Calculated properties

Formula	Space group	Case	lab value	Functional	Remark	Result
orthorhombic InMgO5P	#62	-	-	HSE06	-	calculated min. direct gap 5.29 eV; calculated electronic band gap Eg with SOC included 5.26 eV
tetragonal InLiSe2	#141	-	-	r²SCAN	-	bulk elastic modulus 43 GPa
orthorhombic LiO12Ti2V3	#63	-	-	PBEsol	-	volume 12.4 Å³ per atom
Cs2AuN3	P4/mbm	-	-	r²SCAN+rVV10	-	volume 26.4 Å³ per atom
orthorhombic Ag2CrO4	#70	-	Ag2CrO4 (Pnma): formation enthalpy = -731.74 kJ/mol (298 K)	r²SCAN	-	formation energy -1.16 eV per atom
Ag12Mo4O17	P2/m	-	-	r²SCAN	-	volume 14.9 Å³ per atom
Ag21Hg3Si7BO32	R3	-	-	r²SCAN	the magnetic order is undecided	magnetic energy difference ΔE = E_other − EFM (lowest-energy other order) 3 meV per magnetic atom
monoclinic Al2Cu2SeTe3	#5	(20-1)-oriented surface	-	r²SCAN+rVV10	-	surface energy per unit area 0.58 J/m^2
monoclinic CdF2·H2O	#4	-	-	r²SCAN+rVV10	-	formation energy -1.78 eV per atom
triclinic Mg5O36PtV12	#2	-	-	HSE06	-	calculated energy band gap 2.10 eV
AgHfTi2S6	P-31m	-	-	r²SCAN	-	net spin moment 0.00 μ_B/atom
tetragonal CdMgTe2	#115	-	-	r²SCAN+rVV10	-	shear elastic modulus 12 GPa; Young's modulus E 30 GPa
tetragonal CaNi4Sn2	#140	-	-	r²SCAN	-	net spin moment 0.00 μ_B/atom
Be3MoN4	Pmn21	-	-	r²SCANh	-	formation energy -0.91 eV per atom
orthorhombic CuInPb2	#63	(010)-oriented surface	-	r²SCAN	-	surface energy per unit area 0.34 J/m^2
anti-ThCr2Si2-type BiGd2O2	-	-	-	r²SCAN	-	net spin moment 0.00 μ_B/atom